compound; symmetry; case; method; remark; result
CoNi3Si8; Pmmm; neutral Co-on-Si antisite defect (CoSi) (next to 2 Co, 2 Ni and 6 Si), 24-atom cell; PBE; -; "electronic DOS in a window of about ±0.4 eV centered on the Fermi energy 0.384 states/eV per atom; degree of spin polarisation around E_F -19.53 %; M_tot per cell 1.532 μB; maximum site-projected spin moment 1.161 μB"
CaPd3O4; Pm-3n; F-for-O substitution (FO), 1 in 16; PBEsol; -; energy of substitution 0.2 eV
ScAgGe; P-62m; (10-10) surface, 3.9 Å film; PET-OMat-S (machine-learned potential); -; surface energy σ 1.2 J/m²
Al8AsPSb6; Amm2; -; PBEsol; -; E_form -0.2 eV atom⁻¹
HfVSi; P4/nmm; (100) surface, 5.4 Å film; PBEsol; -; work function 4.2 eV
cubic BaZrO3; Pm-3m; Bi substituting for Zr, 1 in 8; PBE; doubtful; "M_tot per cell 0.407 μB; maximum site-projected spin moment 0.080 μB"
ordered Cd0.5Hg0.5I2; P-4m2; neutral Hg-on-Cd antisite defect (HgCd), 24-atom cell; PBE+D3(BJ); -; "computed largest eigenvalue gap in the neighborhood of the Fermi level 1.335 eV; computed occupied-unoccupied gap 1.335 eV"
RbKS3(1 0 0) slab; Cmc21; 14.7 Å film; r²SCAN; -; VBM depth below vacuum 4.8 eV
ordered Sn0.25Ge0.125Si0.625; Amm2; -; r²SCAN; -; "polycrystalline transverse sound velocity 3.619 km/s; Debye temperature from elastic wave velocities 415.1 K"
BaSrRu2O6; Amm2; neutral Ru self-interstitial (Ru_i), 30-atom cell; LDA; -; electronic DOS in a window of about ±0.4 eV centered on the Fermi energy 0.440 states/eV per atom
IrCoNiSi6(1 0 0) slab; Imm2; 7.6 Å film; PBEsol; -; electronic DOS in a window of about ±0.2 eV centered on the Fermi energy 0.438 states/eV per atom
ordered InSe0.5S0.5; R3m; two-dimensional structure, 1 layer; r²SCAN+D3(BJ); -; conduction-band effective mass 0.23 mₑ